[HSE06 hybrid DFT] monoclinic HfO2 [P2_1/c, no. 14], point defect Ca_Hf, charge -1, spin 1/2, about C1 symmetry, nucleus: Hf with 7 O at 2.05 to 2.24 Å, 3.84 Å from the atom with the most spin (remark: this charge is never the stable one; the isotropic part lacks core polarization): ¹⁷⁷Hf principal hyperfine coupling constant (smallest in magnitude) = -2.52 MHz, principal component of A(¹⁷⁷Hf) with the second-largest magnitude = -2.59 MHz, principal component of A(¹⁷⁷Hf) with the largest absolute value = -2.67 MHz